Q: What does PBEsol give for the (1 1 0) PbPd2O4 surface (I41/a, No. 88)?
A: The electron work function is 5.46 eV.